Simulation summary

[r2SCAN+rVV10//PBE0-D3(BJ)] the gas-phase reaction SiBr3I → SiBr3 + I: Δ_rH(298 K) = 272.0 kJ/mol